We ran r2SCAN on an orthorhombic Sr₅Sn₂P₆(120) slab (space group Pbam, no. 55) (remark: perhaps lowered by a distortion) and found that its surface formation energy is 0.8 J/m².

We ran r2SCAN on Cu2SeS (space group I-42d) and found that its net magnetic moment μ is 0.0 μB per atom.